Q: What does HSE06 on r2SCAN+rVV10 geometries give for a 180° domain wall of (010) orientation in ZrO₂ in its polar orthorhombic Pca2_1 structure (tetragonal arrangement kept, polar layers translated by half a lattice period, biaxial strain +2% across the polar direction) (remark: not checked against measurements)?
A: The areal energy barrier for the whole domain wall to move by one step, oxygen not leaving its cation tetrahedron is 7.8 mJ/m².